Computed values

Task: estimate the harmonic transition-state theory on optB88-vdW//rev-vdW-DF2 result for dissociation of adsorbed Al(C2H5)Cl2 into Al(C2H5)Cl* and Cl* on Al-terminated ZrAl3(110) (D0₂₃ structure) (remark: the same calculation in rev-vdW-DF2 missed its lab check on barriers).
Answer: log10 of the forward rate constant in s⁻¹ (200 °C) 11.5, log10 of the forward rate constant in s⁻¹ (300 °C) 11.7, log10 of the forward rate constant in s⁻¹ (400 °C) 11.9, log10 of the backward rate constant in s⁻¹ (300 °C, per site at unit coverages) 11.6 and log10 of the reaction probability per collision from the gas (300 °C) 0.0

Q: What does harmonic transition-state theory on RPBE//rev-vdW-DF2 give for the reaction WF6* → WF5* + F* on Si-terminated tetragonal WSi2(112) precovered with 4.8 I per nm² (1.24 nm² cell) (remark: the surface itself rearranges; the layer rearranges into a higher form than its reference, and a lower one may exist; the barrier may be far too high, as the top wasn't joined to the reactant; no saddle, as the path falls straight to the products; may be too fast, as any rise to the separated fragments isn't counted; the reactant is unbound in this method, so this means little)?
A: The log10 of the forward rate constant in s⁻¹ (200 °C) is -5.3, the log10 of the forward rate constant in s⁻¹ (300 °C) is -2.3 and the log10 of the forward rate constant in s⁻¹ (400 °C) is -0.2.